Simulation summary

Formula & Symmetry & System & Theory & Result \\
\hline
H3 Li2 Rh1 & I4/mmm & - & r2SCAN+rVV10 & volume per atom 7.7 Å^3/atom \\
BeCdSi2As4 & Pc & - & r2SCAN, of the electrons alone, at long wavelengths & linear birefringence 0.087; index of refraction 3.228 \\
B2 O6 S1 & C2 & - & r2SCAN+rVV10 & volume per atom 11.0 Å^3/atom \\
Rh4 Sr1 Zn6 & P$\bar{6}$m2 & wavelength: 633, thickness: 10 & PBEsol & C* 6; integrated solar absorptance A$_{sol}$ of an optically flat surface 34 %; T$_{vis}$ (daylight, 10 nm thick film) 28 %; width of the hyperbolic energy window 0.00 eV; polarization contrast in reflectance at 633 nm 1 points; volume-normalized absorption cross-section of a small spherical particle in water, averaged over λ = 400–700 nm 19.8 μm² per μm³ \\
BaSrGe6 & P-6m2 & - & r2SCAN & volume per atom 24.9 Å^3/atom \\
Cd1 Ge1 Mg1 Se4 & I$\bar{4}$ & - & r2SCAN & high-frequency dielectric constant ε$_∞$ 6.09; lowest zone-center optical phonon frequency 65 cm^-1; highest optical phonon frequency for q → 0 including the nonanalytic term 318 cm^-1 \\
elpasolite Cs$_2$KScCl$_6$ & Fm$\bar{3}$m & - & G0W0 with the Bethe-Salpeter equation (from r2SCAN) & calculated optical energy gap from BSE on top of G0W0 5.62 eV; lowest G₀W₀-BSE excitation energy at Q = 0 5.63 eV; calculated E$_b$ of the optical-gap exciton 2.07 eV \\
double perovskite Sr$_2$AlTaO$_6$ & - & - & r2SCAN+rVV10 & volume per atom 11.7 Å^3/atom \\
Ca1 Mg2 N1 Sb1 & P4/mmm & - & r2SCAN & high-frequency dielectric constant ε$_∞$ 12.58; wavenumber of the softest optical phonon 70 cm^-1; highest optical phonon frequency for q → 0 including the nonanalytic term 487 cm^-1 \\
beta-InSe & P6$_3$/mmc & - & strained cells' stresses (r2SCAN+rVV10) & P-wave modulus M as provided to AMSET 48 GPa \\
As1 Bi1 O4 & Cmcm & - & vdW-DF-cx & magnetic moment 0.00 μB/atom \\
In1 K1 S2 & C2/c & - & r2SCAN & density 3.19 g/cm^3; decomposition energy ΔE$_d$ (compound minus competing phases) -64 meV per atom; crystal binding energy relative to isolated atoms 3.46 eV per atom \\
Li1 Pb1 Pd2 & Fm$\bar{3}$m & - & r2SCAN & heat of formation -0.43 eV per atom \\
Ba1 Mg2 Pb1 Sn1 & P4/nmm & - & r2SCAN+rVV10 & heat of formation -0.54 eV per atom \\
K1 O1 Tl1 & Cm & - & r2SCAN & heat of formation -1.07 eV per atom \\
Bi1 F1 Te1 & P3m1 & - & HSE06 & calculated band gap E$_g$ 1.54 eV \\